Bi2 S3 Sb2 Te3 [R3m], +1% biaxial strain in the (001) plane
functional: PBE+D3(BJ)
relative change in the (001) interplanar spacing: -1.132 %

Cu2 Ni1 Zn1 [P4/mmm], -1.5% uniaxial strain along [001]
functional: r²SCAN
computed band-gap energy: 0.00 eV

Al2 As2 Ga1 P1 [Cm], +3.6% uniaxial strain along [100], other dimensions held
functional: GGA-PBE
computed band-gap energy: 1.21 eV

Cu1 La1 [Pm-3m]
functional: LDA
ΔE_f: -0.05 eV/atom

S1 Se1 Zn2 [Cm], -1% biaxial strain in the (100) plane
functional: r²SCAN
effective mass of electrons: 0.16 m₀

Mg1 O2 Zn1 [R-3m], +2.4% biaxial strain in the (0001) plane
functional: PBE+D3
remark: doubtful; without LO-TO splitting
highest Γ-point phonon frequency: 509 cm-1

Mo1 S1 Se1 [P63mc]
functional: PET-MAD-S 1.6+D3(BJ) (machine-learned potential)
cell volume per atom: 19.1 Å3/atom

Cr3B4 [Immm], +4.5% biaxial strain in the (100) plane
functional: GGA-PBEsol
longest B bond length in the first coordination shell: 1.812 Å
relative change in the (100) interplanar spacing: -2.777 %